DFT results

According to PET-OMat-S (machine-learned potential), tetragonal tantalum arsenide (TaAs) in I4₁md has a formation energy of -0.53 eV/atom. According to MACE-MPA-0 (machine-learned potential), Ag2CdGeTeSe3 in Cm has a formation energy of -0.29 eV/atom. At the r2SCAN+D3(BJ) level, orthorhombic C₄HfTa₃ in Cmmm shows a formation energy of -0.88 eV/atom. At the DFT-LDA level, rhombohedral BiBr₆Li₂Rb in R3̄ (remark: doubtful: it includes the strain energy of another functional's geometry) shows a formation energy of -1.52 eV/atom. At the HSE level, orthorhombic ordered BaMgSe₀.₅S₁.₅ in Pmm2 shows a formation energy of -1.92 eV/atom. According to r2SCAN+D3(BJ), Zn2IBr3 in P-4m2 (remark: doubtful: it includes the strain energy of another functional's geometry) has a formation energy of -0.49 eV/atom. According to AM05, rhombohedral Cu₃Se₃TaTe in R3m has a formation energy of -0.42 eV/atom. According to OFR2, rhombohedral C₅Si₃W₂ in R3m has a formation energy of 0.08 eV/atom. At the r²SCAN level, monoclinic AsBr₂Ca₄P in P2/m shows a formation energy of -1.85 eV/atom. According to GGA-PBEsol, orthorhombic BaLa₂Zn₂ in Cmmm has a formation energy of -0.12 eV/atom. At the DFT-LDA level, monoclinic CdKLiS₂ in P2/c shows a formation energy of -1.00 eV/atom. According to WC, orthorhombic ordered ZnSe₀.₆Te₀.₄ in Imm2 (remark: doubtful: it includes the strain energy of another functional's geometry) has a formation energy of -0.55 eV/atom. According to RPA@r2SCAN, InFBrI in R3m has a formation energy of -1.23 eV/atom. According to GGA-PBEsol, tetragonal PdZnZr₄ in P4/mmm has a formation energy of -0.36 eV/atom. At the GGA-PBEsol level, orthorhombic AlAu₄ in Cmmm shows a formation energy of -0.18 eV/atom. At the HSE level, orthorhombic NiSi₂Ta₂ in Immm shows a formation energy of -0.76 eV/atom.